Task: estimate the r²SCAN with semicore states result for an O atom (bonded to 1 In and 3 Ga at 1.88 to 2.21 Å) in amorphous In-Ga-O with In:Ga = 1:5 (defect-free, quenched sample 6) (remark: such values missed their lab check; a learned potential made the glass).
Answer: ¹⁷O quadrupole coupling C_Q (eQV_zz/h) -2.36 MHz

Q: What does harmonic transition-state theory on RPBE//rev-vdW-DF2 give for the reaction Al(Me-amd)I* → AlI* + Me-amd* on Al/Cu-terminated η2-CuAl(001) (axes b < c < a) (Me-amd: N,N'-dimethylacetamidinate) (remark: the saddle has no imaginary mode on a rigid slab)?
A: The log10 of the rate constant of the forward reaction in s⁻¹ at 200 °C is 5.9, the log10 of the rate constant of the forward reaction in s⁻¹ at 300 °C is 7.3, the log10 of the rate constant of the forward reaction in s⁻¹ at 400 °C is 8.3 and the log10(k$_{rev}$/s⁻¹) at 300 °C, per site at unit coverages is 6.2.

Task: estimate the rev-vdW-DF2 result for Ni(CH3N(CH2)CH2CH2N(CH3)CH3)Cl2 adsorbed on Al-terminated Ni2Al3(10-11).
Answer: minimum bond length from adsorbed-species nickel to surface aluminum 2.35 Å, minimum bond length from adsorbed-species carbon to surface aluminum 2.06 Å, minimum bond length from adsorbed-species nitrogen to surface aluminum 2.16 Å, minimum bond length from adsorbed-species chlorine to surface aluminum 2.30 Å, max. C-N bond length (adsorbate) 1.53 Å and intramolecular C–C bond length of the adsorbed species 1.52 Å

Task: estimate the r²SCAN with a full core hole result for an O atom (neighbours Ga at 1.81 Å (which has 4 O), In at 2.08 Å (5 O), In at 2.26 Å (5 O); 2.54 Å from the defect) at an O vacancy (charge 0; the missing O was bonded to 2 In and 1 Ga; nearest metals Ga at 1.5 Å, In at 1.8 Å, In at 2.3 Å, Ga at 3.4 Å and Ga at 3.4 Å) in amorphous In-Ga-O with In:Ga = 1:2 (1 eV broadening, energy scale calibrated to ZnO's measured peak) (remark: not checked against measurements; a learned potential made the glass).
Answer: O K-edge absorption intensity at the top of peak 1 of 3 (as a cross section) 1.01 Mb, maximum cross-section σ$_{max}$ of O K-edge absorption peak 2 of 3 0.72 Mb and peak absorption cross section σ$_{peak}$ at the oxygen K edge (3rd peak out of 3) 0.54 Mb